Computed values

Ga4AlAs5 (R3m), (11-20) surface, 6.1 Å film by optB88-vdW => electron affinity (EA) 4.69 eV
HfZr4O10 (I4/m), Nb substituting for Hf, 1 in 4 by PBE (remark: doubtful) => substitutional energy 3.40 eV
rhombohedral lutetium indium oxide (LuInO<sub>3</sub>) (#148), (10-11) face, 9.2 Å thick film by r2SCAN+D3(BJ) => IP 5.26 eV
half-Heusler ZrCoBi, neutral Zr<sub>Co</sub> center, 24-atom simulation cell, with respect to the elemental phases by r2SCAN => formation enthalpy 5.17 eV
trigonal titanium tantalum niobium nitride (TiTaNb<sub>2</sub>N<sub>4</sub>) (#156), neutral V<sub>N</sub> center (next to 3 Ta and 3 Ti), referenced to the elemental phases, 32 atoms per supercell, biaxial ε<sub>∥</sub> = +1.5% in (0001) by MACE-MPA-0 (machine-learned potential) => formation enthalpy 2.03 eV
SSb$_{2}$SeTe (#160), atomically thin sheet, 2 layers by PET-OMAD-S+D3(BJ) (machine-learned potential) => energy of cleavage 0.71 J m⁻²
Ge3Si13 (Cm) by PBEsol => a 25.40 angstrom, unit-cell parameter b 3.882 angstrom, c 6.711 angstrom
rhombohedral In<sub>2</sub>Ga<sub>2</sub>SbAsBi<sub>2</sub> (#160) by PBE+D3 => calculated E<sub>gap</sub> 0.00 eV
C11b Cr2Al (I4/mmm), (100) surface, 8.9 Å film by LDA (remark: doubtful: it includes the strain energy of another functional's geometry) => specific surface energy 3.12 J m⁻²
tetragonal titanium tantalum oxide (TiTaO<sub>4</sub>) (#109), (110) face, 9.5 Å thick film by PBEsol => IP 4.64 eV
cubic sodium strontium indium phosphide (NaSrIn<sub>3</sub>P<sub>4</sub>) (#215), neutral P<sub>In</sub> center, 36-atom supercell by PBE => average nearest-neighbor outward relaxation at the defect site -0.260 angstrom, displacement d<sub>max</sub> of the most displaced host atom 0.262 angstrom
antifluorite dirubidium telluride, neutral V<sub>Te</sub> center, 24-atom supercell by PBEsol => average nearest-neighbor outward relaxation at the defect site 0.061 angstrom, displacement d<sub>max</sub> of the most displaced host atom 0.061 angstrom